Simulation summary

trigonal InGaSc<sub>2</sub>N<sub>4</sub> (P3m1), neutral Sc self-interstitial, 32-atom host supercell, chemical potentials taken from the elemental phases by DFT (PBE) => formation energy E<sub>f</sub> 2.53 eV
TaSiC2 (P3m1) by DFT (PBEsol) => lattice parameter a 3.212 Å, lattice parameter c 10.87 Å, density 7.967 g/cm³, mean NN distance 1.958 Å, minimum atomic pair distance r<sub>min</sub> 1.877 Å
rhombohedral Zr<sub>2</sub>Pt<sub>2</sub>GeSi (R3m), (11-20) slab, 8.7 Å thin film by DFT (PBEsol) => conduction band minimum below the vacuum level 3.56 eV
trigonal ordered GaTe0.25Se0.25S0.5 (P3m1, #156), neutral Ga-on-Te antisite defect (GaTe), 32 atoms/cell by DFT-LDA => calculated HOMO-LUMO energy gap ΔE<sub>HL</sub> 0.000 eV
TaTiPN (I-4m2) by DFT-LDA => electronic density of states near the Fermi level (within about 0.4 eV) 0.633 states/eV per atom
orthorhombic NbWMo<sub>2</sub>Se<sub>8</sub> (Pmm2) by LAK => electronic density of states near the Fermi level (within about 0.4 eV) 0.241 states/eV per atom
BaPd2SbBi (Pmm2), (010) surface, 7.3 Å film by DFT (PBE) => electronic density of states near the Fermi level (within about 0.2 eV) 0.818 states/eV per atom
YCI, neutral vacant C site in a sheet, simulation box of 24 atoms by DFT (PBEsol) => work function 4.42 eV
tetragonal Ir<sub>3</sub>Rh (I4/mmm), (1 0 0) slab, 3.8 Å thin film by DFT (PBEsol) => surface energy σ 3.16 J/m^2
delta-MoN (P6<sub>3</sub>mc), Cl at the N position (site 2 of 2), 1 out of 16 by DFT (r2SCAN) => electronic density of states near the Fermi level (within about 0.4 eV) 0.377 states/eV per atom
CuAl2-type Ta2Ni (I4/mcm), (101) surface, 3.8 Å film by DFT-LDA => electronic density of states near the Fermi level (within about 0.2 eV) 1.110 states/eV per atom
orthorhombic In<sub>3</sub>P<sub>2</sub>Sb (Imm2), (0 1 0) slab, 19.3 Å thin film by rSCAN (remark: doubtful: it includes the strain energy of another functional's geometry) => surface energy σ 0.69 J/m^2